Computed values

We ran r²SCAN on the (211) face of cubic TaKO3 and found that its surface energy per unit area is 1.09 J/m².
When the (110) face of Al2NiO4 (#74) is calculated with r²SCAN, the surface energy per unit area is 1.76 J/m².
We ran r²SCAN on the (110) face of Al2Mg2O5 (#46) (remark: perhaps lowered by a distortion) and found that its surface energy per unit area is 1.65 J/m².
When the (201) face of Nb14S5 (#62) is calculated with r²SCAN, the surface energy per unit area is 1.76 J/m².
When the (011) face of CNSOF5 (#2) is calculated with r²SCAN+rVV10, the surface energy per unit area is 0.10 J/m².
We ran r²SCAN on the (301) surface of HoRhO3 (Pnma) (remark: may be polar) and found that its surface energy per unit area is 2.01 J/m².
When the (001) face of Zr2BiO2 (#139) is calculated with r²SCAN, the surface energy per unit area is 0.90 J/m².
We ran r²SCAN on the (101) face of CsSbTeO6 (#74) and found that its surface energy per unit area is 0.99 J/m².
When the (010) face of Ga2Zn3Ca3 (#63) is calculated with r²SCAN, the surface energy per unit area is 0.63 J/m².
We ran r²SCAN on the (012) face of In8Ag3Ca3 (#71) and found that its surface energy per unit area is 0.76 J/m².
We ran r²SCAN on the (100) face of Al2Au2La (#129) and found that its surface energy per unit area is 1.26 J/m².
We ran r²SCAN on the (311) face of ZrB12 (#225) (remark: perhaps lowered by a distortion) and found that its surface energy per unit area is 2.82 J/m².
We ran r²SCAN on the (112) face of Ga8PdSc2 (#123) and found that its surface energy per unit area is 0.95 J/m².
We ran r²SCAN on the (111) surface of CaPd4Sb2 (P42/mnm) and found that its surface energy per unit area is 0.99 J/m².
When the (112) face of Pt2CaGe2 (#129) is calculated with r²SCAN, the surface energy per unit area is 0.88 J/m².
We ran r²SCAN+rVV10 on the (0001) face of A-La2O3 and found that its surface energy per unit area is 0.98 J/m².
When the (100) face of CuSbTe (#62) is calculated with r²SCAN, the surface energy per unit area is 0.34 J/m².
We ran r²SCAN on the (10-10) face of FeZr6Te2 (#189) and found that its surface energy per unit area is 1.13 J/m².
We ran r²SCAN+rVV10 on the (031) face of C2HN7O6 (#14) and found that its surface energy per unit area is 0.20 J/m².
We ran r²SCAN+rVV10 on the (210) face of double perovskite MgBa2TeO6 and found that its surface energy per unit area is 1.51 J/m².
When the (011) face of CuYBaS3 (#63) is calculated with r²SCAN+rVV10, the surface energy per unit area is 0.74 J/m².
We ran r²SCAN on the (111) surface of W (Pm-3n) and found that its surface energy per unit area is 3.94 J/m². When W (Im-3m) is measured, the mean surface energy is 2.9 J/m².
We ran r²SCAN+rVV10 on the (110) face of RhFeNb6 (#200) and found that its surface energy per unit area is 3.12 J/m².
When the (001) face of AgLaF4 (#123) is calculated with r²SCAN, the surface energy per unit area is 0.47 J/m².